r2SCAN meta-GGA gives an O atom (bonded to 1 In, 1 Ga and 2 Zn; to 2 In and 2 Zn without the defect; 3.63 Å from the defect) at an O vacancy (charge 0; the missing O was bonded to 2 In, 1 Ga and 1 Zn; nearest metals In at 2.1 Å, Zn at 2.2 Å, In at 2.3 Å, Ga at 2.4 Å and Zn at 3.3 Å) in amorphous InGaZnO4 (remark: such values missed their lab check; a learned potential made the glass) an oxygen-17 quadrupolar coupling C_Q of -1.56 MHz and a quadrupolar asymmetry of 0.19.